When O on N's site next to interstitial F in wurtzite GaN (P63mc) (charge 0, Cs symmetry, local vibrational mode: the 2nd highest of 5, mostly of atoms other than the defect's O and F) is calculated with RPBE at r2SCAN's lattice (remark: may lie within the host's longitudinal optical band), the harmonic mode frequency ω (72-site supercell, Brillouin zone sampled at one point) is 764 cm-1.
We ran LDA on rutile TiO2 with 1 V for Ti and 1 N for O in 16 formula units (lowest arrangement found, stress-free, space group Cm, the ideal rutile cell's axes a ≤ b) (remark: the same calculation in r2SCAN+rVV10 missed its lab check; the cell is polar, so this may be a frozen ferroelectric's response; undoped rutile TiO2 comes out much too soft) and found that its a-axis soft-mode frequency is 73 cm-1, its soft-mode wavenumber along b is 73 cm-1, its soft-mode frequency ωs in the c direction is 88 cm-1, its Δε_soft/ε_ion along a is 0.12, its soft-mode fraction of the ionic dielectric constant along b is 0.12 and its fraction of the c-axis ionic permittivity due to the soft mode is 0.13.
When Hf dissolved in orthorhombic RhSi (rhodium silicide) (Pnma) (rich limits set by the pure elements or spontaneous vacancies, ignoring other compounds) is calculated with r2SCAN (remark: this method missed its lab check; may not be converged with the cell's size; this route is in doubt), the activation energy for Rh-vacancy-mediated diffusion at equilibrium under Rh-rich conditions, referenced to the most stable site is 7.52 eV and the activation energy for Rh-vacancy-mediated diffusion at equilibrium under Si-rich conditions, referenced to the most stable site is 3.83 eV.
We ran rev-vdW-DF2 on gaseous C3H9B3Cl9N3Si3 (SMILES Cl[Si](Cl)(Cl)CB1NB(C[Si](Cl)(Cl)Cl)NB(C[Si](Cl)(Cl)Cl)N1) (from the crystal with space group R3c, 2 formula units per primitive cell) and found that its dipole moment magnitude is 4.85 D, its lowest harmonic frequency ω_min is 13 cm-1, its Si-Cl bond length (avg.) is 2.055 Å, its B-N bond length (avg.) is 1.434 Å, its B-C bond length (avg.) is 1.584 Å and its Si-C bond length (avg.) is 1.855 Å.